Calculated properties

| Compound | Theory | Remark | Rate per path of hopping in the second easiest direction (25 °C) [s⁻¹] | Rate per path of hopping in the second easiest direction (100 °C) [s⁻¹] | Rate per path of hopping in the second easiest direction (250 °C) [s⁻¹] | Rate per path of hopping in the second easiest direction (400 °C) [s⁻¹] |
|---|---|---|---|---|---|---|
| a single Ta adatom on W(100) | transition-state theory on r2SCAN+rVV10 | this method missed its lab check on barriers; the slab's magnetism may be an artefact | 8.1e-18 | 7e-12 | 4.1e-05 | 0.23 |